Simulation summary

crystal, space group, method, share of the lattice thermal conductivity that is tunnelling between modes at 300 K by the Boltzmann equation in r2SCAN [%], ratio of the best direction's lattice thermal conductivity to the worst's at 300 K by the Boltzmann equation in r2SCAN, lattice thermal conductivity in its worst direction at 300 K by the Boltzmann equation in r2SCAN [W/(m K)], "mean width of the phonons, as a share of their frequency, at 300 K by the Boltzmann equation in r2SCAN [%]", mean lattice thermal conductivity in r2SCAN at 300 K [W/(m K)]
Na2ZnSiO4 (sodium zinc orthosilicate), Pc, Boltzmann equation in r2SCAN, 7.00, 1.56, 4.21, 2.60, 5.3